First-principles data

Formula & Symmetry & Method & ΔEf [eV atom⁻¹] \\
\hline
F2OSn2 & P21/c & r2SCAN+U+rVV10 & -1.99 \\
AlNO4 & C2 & r2SCAN+rVV10 & -1.44 \\